DFT results

DFT (r2SCAN) predicts that Se substituting for Al in zinc-blende AlP in F-43m (1 in 27) (remark: doubtful) has a total magnetization of the cell of 0.250 μB and a maximum site-projected spin moment of 0.045 μB.

WC gives a neutral As vacancy in Ga4P3As in Cmc21 (32-atom cell) (remark: doubtful: the moment doesn't fit the electron count, so bands are partly filled on this k-mesh) a total magnetization of the cell of 0.556 μB and a maximum site-projected spin moment of 0.053 μB.

DFT (r2SCAN) predicts that Si on the Al site (Si_Al) (next to 3 P and 1 Sb) in rhombohedral ordered AlP0.2As0.2Sb0.6 in No. 160 (1/20 substitution) (remark: doubtful: the moment doesn't fit the electron count, so bands are partly filled on this k-mesh) has a total magnetization of the cell of 0.556 μB and a maximum site-projected spin moment of 0.121 μB.

DFT-PBEsol predicts that a neutral Pb vacancy in Pb2SeTe in I41/amd (32-atom cell) (remark: doubtful: the moment doesn't fit the electron count, so bands are partly filled on this k-mesh) has a total magnetization of the cell of 0.702 μB and a maximum site-projected spin moment of 0.123 μB.

DFT-PBEsol gives As on the S site (As_S) (site 1 of 2) in monoclinic ordered AgAlS1.5Te0.5 in No. 5 (1/12 substitution) (remark: doubtful) a total magnetization of the cell of 0.333 μB and a maximum site-projected spin moment of 0.081 μB.

DFT (r2SCAN) gives a neutral Na interstitial (Na_i) in tetragonal FeNa2GeS4 in No. 82 (32 atoms per supercell) a total magnetization of the cell of 15 μB and a maximum site-projected spin moment of 3.362 μB.

DFT (r2SCAN) predicts that a neutral Al vacancy (V_Al) (site 1 of 6) in monoclinic Al6P3As2Sb in No. 8 (36 atoms per supercell) has a total magnetization of the cell of 1 μB and a maximum site-projected spin moment of 0.144 μB.

HLE16 predicts that Ge on the Al site (Ge_Al) (site 1 of 5) in trigonal Al5InAsSb5 in No. 156 (1/20 substitution) (remark: doubtful: the moment doesn't fit the electron count, so bands are partly filled on this k-mesh) has a total magnetization of the cell of 0.558 μB and a maximum site-projected spin moment of 0.078 μB.

r²SCAN+D3(BJ) predicts that a neutral Ti vacancy (V_Ti) in monoclinic TiGe3O8 in No. 10 (48 atoms per supercell) (remark: doubtful: the moment doesn't fit the electron count, so bands are partly filled on this k-mesh) has a total magnetization of the cell of 3.889 μB and a maximum site-projected spin moment of 0.730 μB.

MS-B86bl predicts that a neutral In vacancy (V_In) (next to 3 P and 1 Sb) in trigonal Ga4In2P3Sb3 in No. 156 (48 atoms per supercell) (remark: doubtful: the moment doesn't fit the electron count, so bands are partly filled on this k-mesh) has a total magnetization of the cell of 0.776 μB and a maximum site-projected spin moment of 0.069 μB.

DFT-PBEsol gives Ir on the Ge site (Ir_Ge) in tetragonal germanium disulphide in No. 122 (doped with 10% iridium) a total magnetization of the cell of 1 μB and a maximum site-projected spin moment of 0.332 μB.

r²SCAN+D3(BJ) gives H on the O site (H_O) in cubic perovskite strontium metasilicate (1/24 substitution) a total magnetization of the cell of 1 μB and a maximum site-projected spin moment of 0.160 μB.

vdW-DF-cx gives Ru on the Fe site (Ru_Fe) in cubic Fe3Ge in No. 221 (1/24 substitution) (remark: doubtful) a total magnetization of the cell of 51.25 μB.

DFT (r2SCAN) gives Se on the O site (Se_O) (site 1 of 2) in jimboite (Mn3B2O6) (1/24 substitution) (remark: not the ground state) a total magnetization of the cell of 60 μB and a maximum site-projected spin moment of 4.430 μB.

DFT (r2SCAN) gives Sb on the S site (Sb_S) (next to 5 Pb and 1 Sr) in orthorhombic Pb3SrS4 in No. 65 (1/16 substitution) (remark: doubtful) a total magnetization of the cell of 0.407 μB and a maximum site-projected spin moment of 0.144 μB.

MS-PBEl predicts that Sb on the Se site (Sb_Se) in orthorhombic ordered CdSe0.5Te0.5 in No. 26 (1/8 substitution) (remark: doubtful: the moment doesn't fit the electron count, so bands are partly filled on this k-mesh) has a total magnetization of the cell of 0.763 μB and a maximum site-projected spin moment of 0.153 μB.

DFT (r2SCAN) gives Pb on the Sc site (Pb_Sc) in rhombohedral ScCsS2 in No. 166 (1/7 substitution) a total magnetization of the cell of 1 μB and a maximum site-projected spin moment of 0.152 μB.

DFT (r2SCAN) predicts that a neutral Al vacancy (V_Al) (site 1 of 2) in monoclinic ordered AlTa0.5Nb0.5O4 in No. 8 (36 atoms per supercell) has a total magnetization of the cell of 3 μB and a maximum site-projected spin moment of 0.666 μB.

r²SCAN-L gives a neutral Cu-on-Ge antisite defect (Cu_Ge) in wurtzite-stannite MnCu2GeS4 (32 atoms per supercell) a total magnetization of the cell of 17 μB and a maximum site-projected spin moment of 4.171 μB.

WC predicts that a neutral Si vacancy (V_Si) (site 2 of 5) in trigonal SnSi11 in No. 157 (36 atoms per supercell) (remark: doubtful) has a total magnetization of the cell of 0.196 μB and a maximum site-projected spin moment of 0.017 μB.

DD-RSH-CAM predicts that a neutral As vacancy (V_As) (site 1 of 6) in monoclinic ordered In0.25Al0.75P0.25As0.75 in No. 6 (32 atoms per supercell) (remark: doubtful) has a total magnetization of the cell of 0.000 μB and a maximum site-projected spin moment of 0.000 μB.

MGGAC predicts that a neutral Ba vacancy (12-fold site) in Ba2Ta2O7 in Cmcm (44-atom cell) has a total magnetization of the cell of 1.971 μB and a maximum site-projected spin moment of 0.144 μB.

rVV10 predicts that As on the O site (As_O) (3-fold site) in orthorhombic copper metagermanate in No. 51 (1/18 substitution) (remark: not the ground state) has a total magnetization of the cell of 3 μB and a maximum site-projected spin moment of 0.594 μB.

DFT-PBEsol gives a neutral B vacancy in Ga2Al3BN6 in R3 (48-atom cell) a total magnetization of the cell of 3 μB and a maximum site-projected spin moment of 0.465 μB.

DFT-PBEsol predicts that Zn on the Al site (Zn_Al) in orthorhombic AlBP2 in No. 31 (1/8 substitution) (remark: doubtful) has a total magnetization of the cell of 0.201 μB and a maximum site-projected spin moment of 0.015 μB.

DFT-PBEsol gives a neutral Pb-on-Se antisite in Pb3SnS3Se in R3m (32-atom cell) (remark: doubtful: the moment doesn't fit the electron count, so bands are partly filled on this k-mesh) a total magnetization of the cell of 1.099 μB and a maximum site-projected spin moment of 0.233 μB.

HISS gives N substituting for O (site 3 of 3) in LiRuPb2O6 in P21/c (1 in 24) a total magnetization of the cell of 6.147 μB and a maximum site-projected spin moment of 1.723 μB.

BEEF-vdW gives Au on the vanadium site (Au_V) in scheelite-type lutetium vanadate in No. 88 (doped with 12.5% gold) (remark: doubtful: the cell's symmetry or starting geometry may have kept it from a lower structure) a total magnetization of the cell of 2 μB and a maximum site-projected spin moment of 0.509 μB.

DFT-PBEsol predicts that a neutral Ba vacancy (6-fold site) in Ba2SiS4 in Ama2 (28-atom cell) has a total magnetization of the cell of 2 μB and a maximum site-projected spin moment of 0.182 μB.

DFT (LDA) gives a neutral F vacancy (V_F) in trigonal Zn2SrF6 in No. 162 (27 atoms per supercell) (remark: doubtful: a missing or small moment may come from starting with too little spin, or none) a total magnetization of the cell of 0.000 μB and a maximum site-projected spin moment of 0.000 μB.

DFT-PBEsol gives As on the Se site (As_Se) in tetragonal zinc selenogallate in No. 111 (1/16 substitution) a total magnetization of the cell of 1 μB and a maximum site-projected spin moment of 0.333 μB.

DFT-PBEsol predicts that a neutral S vacancy (V_S) (site 2 of 2) in tetragonal titanium disulphide in No. 87 (36 atoms per supercell) (remark: doubtful: the moment doesn't fit the electron count, so bands are partly filled on this k-mesh) has a total magnetization of the cell of 0.620 μB and a maximum site-projected spin moment of 0.197 μB.